DFT results

r2SCAN meta-GGA gives an O atom (bonded to 1 In and 3 Zn; 3.14 Å from the defect) at an O vacancy holding one H (charge -1; as H on metal; the missing O was bonded to 1 In and 2 Zn; nearest metals Zn at 1.8 Å, In at 1.9 Å, Zn at 1.9 Å, In at 3.1 Å and Ga at 3.5 Å) in amorphous InGaZnO_x (In/Ga/Zn molar ratio 3/1/2) (remark: not checked against measurements; a learned potential made the glass; it may ionize in a larger cell; metals trap two of the electrons, and in HSE06 such forms are almost never as stable as charge +1; without the cell's charged background, about 0.2 eV higher per unit of positive charge; with the core hole its sign may differ) an initial-state chemical shift of the O 1s binding energy from its mean in the defect-free film of -0.47 eV and an O 1s binding energy shift without final-state effects, relative to the same atom in the absence of the defect of 0.06 eV.

r2SCAN meta-GGA gives an O atom (bonded to 1 In and 3 Zn; 2.98 Å from the defect) at interstitial H (charge -1; as H on metal; nearest metals Zn at 1.7 Å, In at 2.1 Å, In at 2.2 Å, In at 3.0 Å and In at 3.0 Å) in amorphous In-Zn-O with In:Zn = 2:1 (remark: not checked against measurements; a learned potential made the glass; usually not the lowest form at this charge; without the cell's charged background, about 0.2 eV higher per unit of positive charge; with the core hole its sign may differ) an initial-state chemical shift of the O 1s binding energy from its mean in the defect-free film of -0.48 eV and an O 1s binding energy shift without final-state effects, relative to the same atom in the absence of the defect of 0.06 eV.

r2SCAN meta-GGA predicts that an O atom (bonded to 3 In and 1 Zn; 3.86 Å from the defect) at interstitial H (charge -1; as H on metal; nearest metals Zn at 1.9 Å, In at 1.9 Å, Zn at 1.9 Å, Zn at 3.2 Å and Zn at 3.2 Å) in amorphous In-Zn-O with In:Zn = 1:2 (remark: not checked against measurements; a learned potential made the glass; usually not the lowest form at this charge; includes a lasting rearrangement of the glass; without the cell's charged background, about 0.2 eV higher per unit of positive charge; with the core hole its sign may differ) has an initial-state chemical shift of the O 1s binding energy from its mean in the defect-free film of -0.23 eV and an O 1s binding energy shift without final-state effects, relative to the same atom in the absence of the defect of -0.07 eV.

r2SCAN meta-GGA predicts that an O atom (bonded to 2 In and 1 Ga; 1.93 Å from the defect) at interstitial H (charge -1; as a hydroxyl; nearest metals In at 2.5 Å, In at 2.7 Å, In at 2.8 Å, Ga at 2.8 Å and Ga at 2.9 Å) in amorphous InGaZnO_x (In/Ga/Zn molar ratio 10/1/1) (remark: not checked against measurements; a learned potential made the glass; it may ionize in a larger cell; metals trap two of the electrons, and in HSE06 such forms are almost never as stable as charge +1; without the cell's charged background, about 0.2 eV higher per unit of positive charge; with the core hole its sign may differ) has an initial-state chemical shift of the O 1s binding energy from its mean in the defect-free film of -0.01 eV and an O 1s binding energy shift without final-state effects, relative to the same atom in the absence of the defect of 0.16 eV.

r2SCAN meta-GGA predicts that an O atom (bonded to 1 In and 3 Zn; 2.59 Å from the defect) at an O vacancy with one H 3.4 Å away (charge -1; as H on metal; the missing O was bonded to 3 In and 1 Zn; the metals nearest to the vacant site are In at 1.7 Å, Zn at 2.0 Å, Zn at 2.2 Å, Zn at 2.7 Å and Zn at 3.0 Å) in amorphous In-Zn oxide (In:Zn = 1:3) (remark: not checked against measurements; a learned potential made the glass; it may ionize in a larger cell; metals trap two of the electrons, and in HSE06 such forms are almost never as stable as charge +1; without the cell's charged background, about 0.2 eV higher per unit of positive charge; with the core hole its sign may differ) has an initial-state chemical shift of the O 1s binding energy from its mean in the defect-free film of -0.12 eV and an O 1s binding energy shift without final-state effects, relative to the same atom in the absence of the defect of -0.26 eV.

r2SCAN meta-GGA predicts that an O atom (bonded to 3 In; 3.51 Å from the defect) at an O vacancy (charge +2; the missing O was bonded to 3 In; nearest metals In at 1.8 Å, In at 2.1 Å, In at 2.5 Å, In at 3.3 Å and Ga at 3.3 Å) in amorphous In-Ga-O with In:Ga = 2:1 (remark: not checked against measurements; a learned potential made the glass; includes a lasting rearrangement of the glass; without the cell's charged background, about 0.2 eV higher per unit of positive charge; with the core hole its sign may differ) has an initial-state chemical shift of the O 1s binding energy from its mean in the defect-free film of -0.39 eV and an O 1s binding energy shift without final-state effects, relative to the same atom in the absence of the defect of -0.03 eV.

r2SCAN meta-GGA gives an O atom (bonded to 2 In and 1 Ga; 2.57 Å from the defect) at interstitial H (charge -1; as H on metal; nearest metals Ga at 1.6 Å, In at 2.3 Å, Ga at 3.0 Å, In at 3.1 Å and Ga at 3.2 Å) in amorphous In-Ga-O with In:Ga = 1:5 (remark: not checked against measurements; a learned potential made the glass; usually not the lowest form at this charge; without the cell's charged background, about 0.2 eV higher per unit of positive charge; with the core hole its sign may differ) an initial-state chemical shift of the O 1s binding energy from its mean in the defect-free film of -0.08 eV and an O 1s binding energy shift without final-state effects, relative to the same atom in the absence of the defect of -0.08 eV.

r2SCAN meta-GGA gives an O atom (bonded to 2 Ga and 1 Zn; 2.98 Å from the defect) at interstitial H (charge +1; as a hydroxyl; nearest metals Ga at 2.4 Å, Zn at 2.5 Å, Ga at 3.0 Å, Ga at 3.1 Å and Ga at 3.2 Å) in amorphous Ga-Zn-O with Ga:Zn = 5:1 (remark: not checked against measurements; a learned potential made the glass; without the cell's charged background, about 0.2 eV higher per unit of positive charge; with the core hole its sign may differ) an initial-state chemical shift of the O 1s binding energy from its mean in the defect-free film of 0.35 eV and an O 1s binding energy shift without final-state effects, relative to the same atom in the absence of the defect of 0.48 eV.